Calculations on Ca2SnGeAs4 (space group I-4, #82) with TM (remark: doubtful: it relaxed to a cell whose proportions differ from the given one's by over 8%) yield an electron band mass of 1.82 m_e.
With MS0, we obtain for distrontium silicate (space group Fddd, #70) an electron band mass of 0.44 m_e.
With SOGGA, we obtain for KSrP (space group R-3m) an electron band mass of 0.22 m_e.
With DFT-HSE06, we obtain for MgBeSn2As4 (space group I-4) an electron band mass of 0.10 m_e.
Calculations on CsKSb2STe2Se (space group P1, #1) with TPSS yield an electron band mass of 0.74 m_e.
Calculations on LuInV2O8 (space group I-4m2, #119) with DFT-HSE06 yield an electron band mass of 1.93 m_e.
With DFT-HSE06, we obtain for BaAu2SiSe4 (space group I222, #23) an electron band mass of 0.27 m_e.
With DFT (LDA), we obtain for MgCdZn2Te2S2 (space group P2, #3) an electron band mass of 0.12 m_e.
With PBEsol+D3, we obtain for BaMgN12 (space group F222, #22) an electron band mass of 0.79 m_e.
Calculations on Cd3AlGa2Sb3Te3 (space group Cm, #8) with DFT-PBEsol (remark: doubtful: the gap is so narrow that the bands may be inverted) yield an electron band mass of 0.03 m_e.
Calculations on MgHg2ZnTe4 (space group Pmm2) with DFT-r2SCAN yield an electron band mass of 0.07 m_e.
Calculations on CsRb3TeHI (space group Imm2, #44) with DFT-PBEsol yield an electron band mass of 0.42 m_e.
With DFT-HSE06, we obtain for Ba4Cd2BiAs3 (space group Cm, #8) an electron band mass of 0.13 m_e.
With DFT (LDA), we obtain for SnPtS4 (space group P-3m1, #164) an electron band mass of 0.43 m_e.
Calculations on Bi3O4I (space group P4/mmm, #123) with BEEF-vdW yield an electron band mass of 0.23 m_e.
Calculations on Mo4SnPb3O16 (space group R3, #146) with DFT (LDA) yield an electron band mass of 2.40 m_e.
Calculations on LiAl2NbO6 (space group R3, #146) with DFT-r2SCAN yield an electron band mass of 2.50 m_e.
With rVV10, we obtain for MgLa2HfO6 (space group C2/m, #12) an electron band mass of 1.24 m_e.
With mTASK, we obtain for Ba3CaTe4 (space group P4/mmm, #123) an electron band mass of 0.42 m_e.
Calculations on CsLiZnS2 (space group C2/c, #15) with DFT-r2SCAN yield an electron band mass of 0.31 m_e.
With GAM, we obtain for InGaAl2Sb4 (space group Cm) an electron band mass of 0.04 m_e.
Calculations on barium hexafluoropalladate(IV) (space group Fm-3m, #225) with EV93 (remark: doubtful) yield an electron band mass of 1.32 m_e.
With rVV10, we obtain for TiPt2S3Se3 (space group Cm) (remark: doubtful) an electron band mass of 0.50 m_e.
Calculations on CsAlSe2 (space group C2/c, #15) with r²SCAN+D3(BJ)-ATM yield an electron band mass of 0.29 m_e.